{"compound": "YFeO3", "space_group": "P63cm", "method": "HSE06, on the structure from r2SCAN+U, of the electrons alone, at long wavelengths", "linear birefringence": 0.069, "optical refractive index": 2.109, "expt.": "YFeO3 (Pnma): size of the birefringence = 0.034 (single crystal, n_a - n_b, light along c, wavelengths 1100-1800 nm; later compensator data somewhat smaller, polarization rotation spectrum)"}
{"compound": "ZrNbO3N", "space_group": "P21/c, monoclinic", "method": "HSE06, of the electrons alone, at long wavelengths", "linear birefringence": 0.170, "optical refractive index": 2.553}
{"compound": "Gd2ZrO5", "space_group": "Cmcm, orthorhombic", "method": "HSE06, on the structure from r2SCAN, of the electrons alone, at long wavelengths", "linear birefringence": 0.046, "optical refractive index": 1.882}
{"compound": "HgBe4Te5", "space_group": "I-4, tetragonal", "method": "HSEsol, of the electrons alone, at long wavelengths", "linear birefringence": 0.014, "optical refractive index": 2.763}
{"compound": "PbTa2O6", "space_group": "R-3m, rhombohedral", "method": "r2SCANh, of the electrons alone, at long wavelengths", "linear birefringence": 0.118, "optical refractive index": 2.254}
{"compound": "Li2MgTiO4", "space_group": "Pc, monoclinic", "method": "r2SCAN, of the electrons alone, at long wavelengths", "linear birefringence": 0.032, "optical refractive index": 1.758}
{"compound": "HfTiO4", "space_group": "I41/a, tetragonal", "method": "r2SCAN, of the electrons alone, at long wavelengths", "linear birefringence": 0.178, "optical refractive index": 2.307, "expt.": "HfTiO4 (orthorhombic, Pbcn): refractive index = 2.2 (film, at 550 nm, annealed, XPS Hf:Ti 0.38:0.62)"}
{"compound": "CaF2", "space_group": "Fm-3m, cubic", "method": "PBE0, of the electrons alone, at long wavelengths", "linear birefringence": 0.000, "optical refractive index": 1.451, "expt.": "refractive index = 1.434 (average index); CaF2 (Fm-3m): size of the birefringence = 0.0025 (evaporated film, from columnar microstructure, optic axis normal to film)"}
{"compound": "LiZnTaO4", "space_group": "Imma, orthorhombic", "method": "r2SCANh, of the electrons alone, at long wavelengths", "linear birefringence": 0.203, "optical refractive index": 1.980}
{"compound": "LiErMgWN4", "space_group": "Pc", "method": "r2SCAN, of the electrons alone, at long wavelengths", "linear birefringence": 0.132, "optical refractive index": 2.293}
{"compound": "27R-SiC", "method": "r2SCAN, of the electrons alone, at long wavelengths", "linear birefringence": 0.046, "optical refractive index": 2.572, "expt.": "SiC (4H, P63mc): refractive index = 2.712; SiC (phase not stated): size of the birefringence = 0.043 (single crystal, at 589 nm)"}
{"compound": "beta-LuBO3", "method": "PBE0, of the electrons alone, at long wavelengths", "linear birefringence": 0.076, "optical refractive index": 1.763}